Simulation summary

Calculations on SrRhAs2 [Imm2] with r2SCAN yield an unscreened Drude plasma frequency ħω_p of 3.04 eV, a minimum unscreened ħω_p over polarizations of 1.33 eV, an energy of the lowest-lying plasmon of 15.00 eV, an absorptance averaged over the solar spectrum in the opaque limit of 57 %, a T_lum (film thickness 10 nm) of 30 % and a spectral width of the hyperbolic regime of 0.12 eV.

With r2SCAN, we obtain for Pt5Al2Ge [Pbam] an unscreened Drude plasma frequency ħω_p of 4.24 eV, a minimum unscreened ħω_p over polarizations of 3.88 eV, an energy of the lowest-lying plasmon of 20.21 eV, a Q_LSP (−ε′/ε″) at 633 nm of 0.07, an absorptance averaged over the solar spectrum in the opaque limit of 42 % and a T_lum (film thickness 10 nm) of 23 %.

With r2SCAN, we obtain for Ag2Au2In [C2/c] an unscreened Drude plasma frequency ħω_p of 7.03 eV, a minimum unscreened ħω_p over polarizations of 6.53 eV, a Q_LSP (−ε′/ε″) at 633 nm of 2.2, an absorptance averaged over the solar spectrum in the opaque limit of 19 %, a T_lum (film thickness 10 nm) of 38 % and a spectral width of the hyperbolic regime of 0.00 eV.

With r2SCAN, we obtain for the Mg-Ru compound Mg8Ru [I4/mmm] an unscreened Drude plasma frequency ħω_p of 4.10 eV, a minimum unscreened ħω_p over polarizations of 3.84 eV, an energy of the lowest-lying plasmon of 12.17 eV, a Q_LSP (−ε′/ε″) at 633 nm of 0.35, an absorptance averaged over the solar spectrum in the opaque limit of 31 % and a T_lum (film thickness 10 nm) of 14 %.

Calculations on SrRhC2 (strontium rhodium carbide) [P41] with r2SCAN yield an unscreened Drude plasma frequency ħω_p of 2.66 eV, a minimum unscreened ħω_p over polarizations of 2.13 eV, an energy of the lowest-lying plasmon of 12.55 eV, an absorptance averaged over the solar spectrum in the opaque limit of 60 %, a T_lum (film thickness 10 nm) of 43 % and a spectral width of the hyperbolic regime of 0.00 eV.

With r2SCAN, we obtain for the Yb-Cu-Cd compound YbCu4Cd [F-43m] an unscreened Drude plasma frequency ħω_p of 4.14 eV, an energy of the lowest-lying plasmon of 9.00 eV, a Q_LSP (−ε′/ε″) at 633 nm of 0.23, an absorptance averaged over the solar spectrum in the opaque limit of 35 %, a T_lum (film thickness 10 nm) of 26 % and a mean interband ε″ (800–2500 nm) of 40.

With r2SCAN, we obtain for Sc2VRu5B2 (scandium vanadium ruthenium boride) [P4/mbm] an unscreened Drude plasma frequency ħω_p of 3.82 eV, a minimum unscreened ħω_p over polarizations of 2.71 eV, an energy of the lowest-lying plasmon of 14.06 eV, an absorptance averaged over the solar spectrum in the opaque limit of 43 %, a T_lum (film thickness 10 nm) of 14 % and a spectral width of the hyperbolic regime of 0.00 eV.

With r2SCAN, we obtain for the Hf-Zn compound HfZn2 [P-62m] an unscreened Drude plasma frequency ħω_p of 1.84 eV, a minimum unscreened ħω_p over polarizations of 1.43 eV, an energy of the lowest-lying plasmon of 14.84 eV, an absorptance averaged over the solar spectrum in the opaque limit of 42 %, a T_lum (film thickness 10 nm) of 19 % and a spectral width of the hyperbolic regime of 0.00 eV.

With r2SCAN, we obtain for La3Ni2RhSn3 [P-62m] an unscreened Drude plasma frequency ħω_p of 2.65 eV, a minimum unscreened ħω_p over polarizations of 2.29 eV, an energy of the lowest-lying plasmon of 13.71 eV, an absorptance averaged over the solar spectrum in the opaque limit of 48 %, a T_lum (film thickness 10 nm) of 20 % and a spectral width of the hyperbolic regime of 0.00 eV.

With r2SCAN, we obtain for Zr5Bi3P (zirconium bismuth phosphide) [P63/mcm] an unscreened Drude plasma frequency ħω_p of 2.57 eV, a minimum unscreened ħω_p over polarizations of 2.14 eV, an energy of the lowest-lying plasmon of 17.38 eV, an absorptance averaged over the solar spectrum in the opaque limit of 44 %, a T_lum (film thickness 10 nm) of 22 % and a spectral width of the hyperbolic regime of 0.00 eV.

Calculations on the Rh-Pd-Be compound RhPd2Be3 [P4/mmm] with r2SCAN yield an unscreened Drude plasma frequency ħω_p of 5.94 eV, a minimum unscreened ħω_p over polarizations of 5.82 eV, an energy of the lowest-lying plasmon of 16.14 eV, a Q_LSP (−ε′/ε″) at 633 nm of 0.10, an absorptance averaged over the solar spectrum in the opaque limit of 40 % and a T_lum (film thickness 10 nm) of 24 %.

With r2SCAN, we obtain for the Ti-Ta-W compound Ti2Ta4W [P-1] an unscreened Drude plasma frequency ħω_p of 4.55 eV, a minimum unscreened ħω_p over polarizations of 4.33 eV, an energy of the lowest-lying plasmon of 21.21 eV, a Q_LSP (−ε′/ε″) at 633 nm of 0.26, an absorptance averaged over the solar spectrum in the opaque limit of 35 % and a T_lum (film thickness 10 nm) of 30 %.

With r2SCAN, we obtain for LaPdAu [P-62m] an unscreened Drude plasma frequency ħω_p of 3.26 eV, a minimum unscreened ħω_p over polarizations of 3.20 eV, an energy of the lowest-lying plasmon of 10.88 eV, a Q_LSP (−ε′/ε″) at 633 nm of 0.09, an absorptance averaged over the solar spectrum in the opaque limit of 47 % and a T_lum (film thickness 10 nm) of 38 %.

Calculations on Sc2SiAs [Cmcm] with r2SCAN yield an unscreened Drude plasma frequency ħω_p of 2.83 eV, a minimum unscreened ħω_p over polarizations of 2.31 eV, an energy of the lowest-lying plasmon of 16.94 eV, an absorptance averaged over the solar spectrum in the opaque limit of 55 %, a T_lum (film thickness 10 nm) of 28 % and a spectral width of the hyperbolic regime of 0.00 eV.

With r2SCAN, we obtain for Ba3Al2Ge2 (barium aluminum germanide) [C2/m] an unscreened Drude plasma frequency ħω_p of 2.17 eV, a minimum unscreened ħω_p over polarizations of 1.49 eV, an energy of the lowest-lying plasmon of 10.52 eV, an absorptance averaged over the solar spectrum in the opaque limit of 58 %, a T_lum (film thickness 10 nm) of 33 % and a spectral width of the hyperbolic regime of 0.00 eV.

Calculations on the Y-Pt-Zn compound YPt2Zn3 [P6/mmm] with r2SCAN yield an unscreened Drude plasma frequency ħω_p of 6.36 eV, a minimum unscreened ħω_p over polarizations of 5.16 eV, an energy of the lowest-lying plasmon of 7.43 eV, a Q_LSP (−ε′/ε″) at 633 nm of 1.4, an absorptance averaged over the solar spectrum in the opaque limit of 32 % and a T_lum (film thickness 10 nm) of 49 %.

Calculations on the Mg-Ag-Au compound Mg6AgAu [P-6m2] with r2SCAN yield an unscreened Drude plasma frequency ħω_p of 7.00 eV, a minimum unscreened ħω_p over polarizations of 6.92 eV, an energy of the lowest-lying plasmon of 10.86 eV, a Q_LSP (−ε′/ε″) at 633 nm of 1.9, an absorptance averaged over the solar spectrum in the opaque limit of 19 % and a T_lum (film thickness 10 nm) of 28 %.

Calculations on NdPdP (neodymium palladium phosphide) [P63/mmc] with r2SCAN yield an unscreened Drude plasma frequency ħω_p of 2.76 eV, a minimum unscreened ħω_p over polarizations of 1.64 eV, an energy of the lowest-lying plasmon of 15.18 eV, an absorptance averaged over the solar spectrum in the opaque limit of 55 %, a T_lum (film thickness 10 nm) of 31 % and a spectral width of the hyperbolic regime of 0.23 eV.

Calculations on Sr2ZrTaO6 (strontium zirconium tantalum oxide) [C2/m] with r2SCAN yield an unscreened Drude plasma frequency ħω_p of 3.52 eV, a minimum unscreened ħω_p over polarizations of 3.39 eV, an energy of the lowest-lying plasmon of 1.69 eV, a width Δ(ħω) of the transparency band above the plasmon of 3.56 eV, an absorptance averaged over the solar spectrum in the opaque limit of 58 % and a T_lum (film thickness 10 nm) of 95 %.

With r2SCAN, we obtain for Ag4As [I4/m] an unscreened Drude plasma frequency ħω_p of 4.88 eV, a minimum unscreened ħω_p over polarizations of 4.21 eV, a Q_LSP (−ε′/ε″) at 633 nm of 0.27, an absorptance averaged over the solar spectrum in the opaque limit of 38 %, a T_lum (film thickness 10 nm) of 23 % and a spectral width of the hyperbolic regime of 0.00 eV.

Calculations on Zr2Te3 (zirconium telluride) [C2/m] with r2SCAN+rVV10 yield an unscreened Drude plasma frequency ħω_p of 1.49 eV, a minimum unscreened ħω_p over polarizations of 1.09 eV, an energy of the lowest-lying plasmon of 17.87 eV, an absorptance averaged over the solar spectrum in the opaque limit of 57 %, a T_lum (film thickness 10 nm) of 40 % and a spectral width of the hyperbolic regime of 0.00 eV.

With r2SCAN, we obtain for the Au-Ga-Sn compound Au4GaSn [Cmc21] an unscreened Drude plasma frequency ħω_p of 5.76 eV, a minimum unscreened ħω_p over polarizations of 5.47 eV, an energy of the lowest-lying plasmon of 10.77 eV, a Q_LSP (−ε′/ε″) at 633 nm of 1.3, an absorptance averaged over the solar spectrum in the opaque limit of 21 % and a T_lum (film thickness 10 nm) of 22 %.

Calculations on ScHf4C3N2 [R-3m] with r2SCAN yield an unscreened Drude plasma frequency ħω_p of 4.22 eV, a minimum unscreened ħω_p over polarizations of 3.10 eV, an energy of the lowest-lying plasmon of 1.23 eV, a width Δ(ħω) of the transparency band above the plasmon of 0.00 eV, an absorptance averaged over the solar spectrum in the opaque limit of 58 % and a T_lum (film thickness 10 nm) of 44 %.

Calculations on Ba2La3Si7 (barium lanthanum silicide) [P-62m] with r2SCAN yield an unscreened Drude plasma frequency ħω_p of 2.09 eV, a minimum unscreened ħω_p over polarizations of 1.12 eV, an energy of the lowest-lying plasmon of 12.39 eV, an absorptance averaged over the solar spectrum in the opaque limit of 51 %, a T_lum (film thickness 10 nm) of 26 % and a spectral width of the hyperbolic regime of 0.00 eV.

Calculations on PdCu4Zn4 [I4/mmm] with r2SCAN yield an unscreened Drude plasma frequency ħω_p of 8.51 eV, a minimum unscreened ħω_p over polarizations of 8.32 eV, an energy of the lowest-lying plasmon of 11.47 eV, a Q_LSP (−ε′/ε″) at 633 nm of 3.0, an absorptance averaged over the solar spectrum in the opaque limit of 19 % and a T_lum (film thickness 10 nm) of 52 %.

Calculations on PdPt2P [Cmcm] with r2SCAN yield an unscreened Drude plasma frequency ħω_p of 4.79 eV, a minimum unscreened ħω_p over polarizations of 3.97 eV, an energy of the lowest-lying plasmon of 20.37 eV, a Q_LSP (−ε′/ε″) at 633 nm of 0.05, an absorptance averaged over the solar spectrum in the opaque limit of 43 % and a T_lum (film thickness 10 nm) of 23 %.

Calculations on Ta4SiC2P [P-6m2] with r2SCAN yield an unscreened Drude plasma frequency ħω_p of 4.24 eV, a minimum unscreened ħω_p over polarizations of 4.19 eV, an energy of the lowest-lying plasmon of 22.05 eV, an absorptance averaged over the solar spectrum in the opaque limit of 43 %, a T_lum (film thickness 10 nm) of 20 % and a spectral width of the hyperbolic regime of 0.00 eV.

With r2SCAN, we obtain for the Mg-Zn-In compound Mg2ZnIn [I4/mmm] an unscreened Drude plasma frequency ħω_p of 9.19 eV, an energy of the lowest-lying plasmon of 11.62 eV, a Q_LSP (−ε′/ε″) at 633 nm of 0.76, an absorptance averaged over the solar spectrum in the opaque limit of 16 %, a T_lum (film thickness 10 nm) of 13 % and a spectral width of the hyperbolic regime of 0.00 eV.

Calculations on ZrTaCu2Ge4 (zirconium tantalum copper germanide) [P4mm] with r2SCAN yield an unscreened Drude plasma frequency ħω_p of 3.40 eV, a minimum unscreened ħω_p over polarizations of 1.85 eV, an energy of the lowest-lying plasmon of 18.36 eV, an absorptance averaged over the solar spectrum in the opaque limit of 43 %, a T_lum (film thickness 10 nm) of 18 % and a spectral width of the hyperbolic regime of 0.11 eV.

Calculations on Cu3BSe4 [I-42m] with r2SCAN yield an unscreened Drude plasma frequency ħω_p of 3.10 eV, a minimum unscreened ħω_p over polarizations of 2.95 eV, an energy of the lowest-lying plasmon of 2.05 eV, a width Δ(ħω) of the transparency band above the plasmon of 0.42 eV, a Q_LSP (−ε′/ε″) at 633 nm of 0.81 and an absorptance averaged over the solar spectrum in the opaque limit of 50 %.

Calculations on Zr3Nb2Ir3 [P63/mcm] with r2SCAN yield an unscreened Drude plasma frequency ħω_p of 3.49 eV, a minimum unscreened ħω_p over polarizations of 2.47 eV, an energy of the lowest-lying plasmon of 15.50 eV, an absorptance averaged over the solar spectrum in the opaque limit of 41 %, a T_lum (film thickness 10 nm) of 17 % and a spectral width of the hyperbolic regime of 0.00 eV.

With r2SCAN, we obtain for Y2Pt3ZnGe4 (yttrium platinum zinc germanide) [P-4m2] an unscreened Drude plasma frequency ħω_p of 4.85 eV, a minimum unscreened ħω_p over polarizations of 4.39 eV, an energy of the lowest-lying plasmon of 16.12 eV, an absorptance averaged over the solar spectrum in the opaque limit of 43 %, a T_lum (film thickness 10 nm) of 31 % and a spectral width of the hyperbolic regime of 0.00 eV.